| crystal | symmetry | case | functional | remark | axial ⁹³Nb hyperfine coupling b (A∥ = a + 2b) [MHz] |
|---|---|---|---|---|---|
| zinc-blende GaP | #216 | Nb$_\text{Ga}$, charge +1, spin 1/2, about D2d symmetry, nucleus: Nb with 4 P at 2.42 Å, part of the defect and with the most spin | DD-PBE0 on HSE06 geometries | transition-metal guests' couplings missed their lab check; the orbital term is left out, and may be large | -67.8 |
| monoclinic HfO2 | P21/c | La on Hf's site next to Nb on Hf's site, charge -1, spin 1/2, about C1 symmetry, nucleus: Nb with 7 O at 1.97 to 2.27 Å, part of the defect and with the most spin | HSE06 hybrid DFT | transition-metal guests' couplings missed their lab check; the orbital term is left out, and may be large | -101 |
| wurtzite GaN | P63mc | Nb on Ga's site, charge +1, spin 1/2, about C1 symmetry, nucleus: Nb with 4 N at 1.98 to 2.05 Å, part of the defect and with the most spin | r2SCAN on HSE06 geometries | transition-metal guests' couplings missed their lab check; the orbital term is left out, and may be large; in a test radical the isotropic part was over 25% off the all-electron value | -79.4 |
| monoclinic ZrO$_2$ | #14 | Nb$_\text{Zr}$–Ga$_\text{Zr}$ complex, charge -1, spin 1/2, about C1 symmetry, nucleus: Nb with 7 O at 1.99 to 2.28 Å, part of the defect and with the most spin | r2SCAN on HSE06 geometries | transition-metal guests' couplings missed their lab check; the orbital term is left out, and may be large; in a test radical the isotropic part was over 25% off the all-electron value | 96.0 |
| 4H-SiC | - | Nb$_\text{Si}$, 4H polytype, charge -1, spin 1, on the quasi-cubic site of Si, about C3v symmetry, nucleus: Nb with 5 C at 2.08 to 2.78 Å, part of the defect and with the most spin | DD-PBE0 on HSE06 geometries | transition-metal guests' couplings missed their lab check; the orbital term is left out, and may be large | 21.6 |